Simulation summary

Q: What does HSE give for the (11-20) surface of CaHgI2 (R-3m) (19.7 Å film)?
A: The E_vac − E_VBM is 6.0 eV.

Q: What does GGA-PBEsol give for a C-for-B substitution (site 3 of 4) in FeCo2NiB4 (Pm, No. 6) (on 1 of 16 sublattice sites)?
A: The energy of substitution is 2.2 eV.

Q: What does HSE give for a neutral Cd vacancy (site 1 of 4) in ordered CdS0.125Te0.875 (Amm2, No. 38) (32-atom supercell) (remark: doubtful: the run may have ended in a false, metastable or unconverged electronic or spin state)?
A: The calculated largest spacing between adjacent energy levels near the Fermi level is 1.431 eV and the calculated ε(lowest unoccupied) − ε(highest occupied) is 0.000 eV.

Q: What does v2-sregTM give for HfIr3B4 (P-3)?
A: The N(E) within ~0.4 eV of EF is 0.255 states/eV per atom.

Task: estimate the r2SCAN+SOC result for the (010) surface of MgCdSSe (Pm) (14.6 Å film) (remark: doubtful: it includes the strain energy of another functional's geometry).
Answer: surface energy σ 0.5 J m-2

Q: What does PET-OMat-S (machine-learned potential) give for Ca3Zn2Si4 (C2/m, No. 12)?
A: The compression modulus is 57 GPa.

Q: What does HSE give for the (101) facet of Mg5Pt3 (I4/mcm, No. 140) (t_film = 9.4 Å) (remark: doubtful)?
A: The N(E) within ~0.2 eV of EF is 0.341 states/eV per atom.

Q: What does HSE give for a 2D sheet of CoPt3Se8 (R-3m, No. 166) (1 layer thick)?
A: The workfunction is 6.0 eV.

Task: estimate the PBEsol+DMFT result for a Mo-for-vanadium substitution in TiAl3-type VPd3 (20% Mo substitution).
Answer: largest long-lived d-shell local moment in the paramagnetic state 1.210 μ_B and largest instantaneous d-electron local moment 2.259 μ_B

Q: What does r²SCAN give for a neutral Al-on-Ti antisite (6-fold site) in Ti3Ta2Al2C3 (R-3m) (40-atom cell)?
A: The N(E) within ~0.4 eV of EF is 0.287 states/eV per atom.

Task: estimate the HSE03 result for Rh2Pt (Pnma, No. 62).
Answer: N(E) within ~0.4 eV of EF 1.219 states/eV per atom

Task: estimate the GGA-PBEsol result for NaCl-type silver fluoride.
Answer: lattice parameter a 4.889 Å, volumetric mass density 7.213 g cm⁻³, average nearest-neighbour interatomic distance 2.444 Å and min. internuclear distance 2.444 Å
In the lab, it shows a = 4.92 Å (rocksalt, 298 K) and a density of 7.076 g/cm³ (293 K).